Simulation summary

Crystal; Symmetry; System; Functional; Remark; Result
diamond cubic Si; -; C_{Si}-Cl_{i}, spin-polarized, total moment 1 μB at charge state 0 and 0 μB at charge state -1, not the lowest-energy structure but a metastable one at charge state 0; DFT-r2SCAN; "it has rearranged away from the named sites; such values missed their lab check"; emission bandwidth at 0 K for hole capture by a center of charge -1 0.11 eV
zircon (ZrSiO4); -; V_{Si} center, spin-polarized, total moment 0 μB at charge state -2 and 1 μB at charge state -3, not the lowest-energy structure but a metastable one at charge state -3; HISS; "one charge is never the lowest (negative U); such values missed their lab check"; emission bandwidth at 0 K for hole capture by a center of charge -3 0.55 eV
bixbyite In2O3; Ia-3; As_{O} center, total magnetic moment 1 μB for q = +2 and 0 μB for q = +1; HISS; "it has rearranged away from the named sites; one charge is never the lowest (negative U); the host also self-traps holes; such values missed their lab check"; emission bandwidth at 0 K for hole capture by a center of charge +1 0.42 eV
alpha-GaN; -; Li_{Ga}-Sc_{Ga}, total magnetic moment 1 μB for q = -1 and 0 μB for q = -2; DFT-HSE06; such values missed their lab check; "PL band width W(0 K) for electron capture by the -1 state 0.47 eV; emission bandwidth at 0 K for hole capture by a center of charge -2 0.33 eV"
monoclinic HfO2; -; Si_{Hf}-H_{i}, total magnetic moment 0 μB for q = +1 and 1 μB for q = 0; DFT-r2SCAN; "one charge is never the lowest (negative U); one vibration describes it poorly; the host also self-traps holes; such values missed their lab check"; emission bandwidth at 0 K for hole capture by a center of charge 0 0.49 eV
tungstenite (WS2); P63/mmc; Ti_{W} center, total magnetic moment 0 μB for q = 0 and 1 μB for q = -1; DFT-HSE06; such values missed their lab check; "PL band width W(0 K) for electron capture by the 0 state 0.03 eV; emission bandwidth at 0 K for hole capture by a center of charge -1 0.03 eV"
zinc-blende SiGe; F-43m; vacancy of Ge next to a vacancy of Ge, an ordered alloy, net spin 0 μB at charge 0 and 1 μB at charge -1; DFT-r2SCAN; "the same atoms are lower as another defect; the spin is unsure; may be a broken-symmetry spin state; such values missed their lab check"; "PL band width W(0 K) for electron capture by the 0 state 0.10 eV; emission bandwidth at 0 K for hole capture by a center of charge -1 0.06 eV"
wurtzite AlN; P63mc; Sc on Al's site next to interstitial H, net spin 1 μB at charge 0 and 0 μB at charge -1; DD-r2SCAN; "one charge is never the lowest (negative U); such values missed their lab check"; "PL band width W(0 K) for electron capture by the 0 state 0.78 eV; emission bandwidth at 0 K for hole capture by a center of charge -1 0.60 eV"
monoclinic ZrO2; P21/c; As on Zr's site, net spin 0 μB at charge +1 and 1 μB at charge 0; HISS; "one charge is never the lowest (negative U); one vibration describes it poorly; the host also self-traps holes; such values missed their lab check"; emission bandwidth at 0 K for hole capture by a center of charge 0 0.47 eV
anatase (TiO2); -; Cu_{Ti} center, total magnetic moment 2 μB for q = -1 and 1 μB for q = -2; HISS; "a lower electronic state was found; such values missed their lab check"; PL band width W(0 K) for electron capture by the -1 state 0.61 eV
alpha-Al2O3; R-3c; Ga on Al's site next to a vacancy of O, net spin 1 μB at charge +1 and 0 μB at charge 0; DFT-r2SCAN; "one charge is never the lowest (negative U); such values missed their lab check"; PL band width W(0 K) for electron capture by the +1 state 0.64 eV
tetragonal SrTiO3; I4/mcm; Ni_{Ti} center, total magnetic moment 1 μB for q = -1 and 2 μB for q = -2; HISS; "one charge is never the lowest (negative U); a lower electronic state was found; depends on the cell's size; may include a distortion of the host itself; such values missed their lab check"; PL band width W(0 K) for electron capture by the -1 state 0.62 eV
zinc-blende ZnSe; F-43m; Fe on Zn's site, net spin 5 μB at charge +1 and 4 μB at charge 0; DFT-r2SCAN; such values missed their lab check; "PL band width W(0 K) for electron capture by the +1 state 0.17 eV; emission bandwidth at 0 K for hole capture by a center of charge 0 0.16 eV"
beta-Si3N4; -; B_{Si}-O_{N}, N site with Si coordination number 3 and average bond distance 1.74 Å, supercell moment 1 μB for charge -1, 0 μB for charge -2, metastable atomic arrangement for charge -2; DD-r2SCAN; "one charge is never the lowest (negative U); the pair isn't bound at some charges; such values missed their lab check"; emission bandwidth at 0 K for hole capture by a center of charge -2 0.86 eV
zinc-blende GaAs; -; Pd_{Ga} center, total magnetic moment 2 μB for q = +1 and 3 μB for q = 0; DFT-r2SCAN; "the spin is unsure; such values missed their lab check"; PL band width W(0 K) for electron capture by the +1 state 0.08 eV
4H-SiC; -; V_{C}-H_{i}, at the k site of C, total magnetic moment 1 μ_B for q = 0 and 0 μ_B for q = -1; DD-r2SCAN; such values missed their lab check; emission bandwidth at 0 K for hole capture by a center of charge -1 0.41 eV
diamond-cubic Ge; -; Al_{Ge}-N_{Ge}, total magnetic moment 1 μB for q = -1 and 0 μB for q = -2; HISS; "one charge is never the lowest (negative U); such values missed their lab check"; emission bandwidth at 0 K for hole capture by a center of charge -2 0.18 eV
InGaZnO4; P2/m; Hf_{In}-W_{In}, cations ordered, sites In with 6 O at a mean 2.19 Å and In with 6 O at a mean 2.19 Å, net moment 1 μB at charge +3 and 2 μB at charge +2, taken in its metastable configuration at charge +2; HISS; "the pair isn't bound at some charges; such values missed their lab check"; emission bandwidth at 0 K for hole capture by a center of charge +2 0.52 eV
h-BN; P63/mmc; C_{N} center, total magnetic moment 1 μB for q = 0 and 0 μB for q = -1; DD-r2SCAN; such values missed their lab check; "PL band width W(0 K) for electron capture by the 0 state 0.59 eV; emission bandwidth at 0 K for hole capture by a center of charge -1 0.60 eV"
HfZrO4; Pc; N_{O} center, O position, neighbour shell 2 Hf + 1 Zr averaging 2.11 Å, spin moment 1 μB at q = 0, 0 μB at q = -1, metastable at q = -1; DFT-r2SCAN; "one charge is never the lowest (negative U); such values missed their lab check"; PL band width W(0 K) for electron capture by the 0 state 0.52 eV
zinc-blende ZnS; F-43m; Pb_{Zn} center, total magnetic moment 0 μB for q = +2 and 1 μB for q = +1; DFT-HSE06; such values missed their lab check; PL band width W(0 K) for electron capture by the +2 state 0.35 eV
α-quartz GeO2; P3121; Al on Ge's site, net spin 2 μB at charge +1 and 1 μB at charge 0, in a metastable form at charge 0; HISS; such values missed their lab check; PL band width W(0 K) for electron capture by the +1 state 0.65 eV